Calculated properties

With r²SCAN molecular dynamics, we obtain for the recoil ejection of F from the surface of (100) surface of molybdenum, initially bare, with 5.1 fluorine atoms added per square nanometer (kick along the outward normal to the F atom, which has 2 F-Mo bonds to the surface and is outermost, 0.79 nm² cell at 0 K) (remark: not checked against measurements; the fragment may still share charge with the slab where its flight was stopped; r2SCAN probably overstates the slab's magnetism) an est. post-escape outward K.E. of F (recoil energy 6.045 eV) of 0.22 eV. Calculations on the recoil ejection of F from the surface of amorphous HfO2 bearing F, in a rearranged configuration (kick along the outward normal to the F atom, which has 1 F-Hf bond to the surface and is outermost, 1.19 nm² cell at 0 K) with r²SCAN molecular dynamics (remark: not checked against measurements; a learned potential made the glass) yield an est. post-escape outward K.E. of F (recoil energy 8.365 eV) of 0.52 eV and an est. post-escape outward K.E. of F (recoil energy 10.55 eV) of 2.69 eV.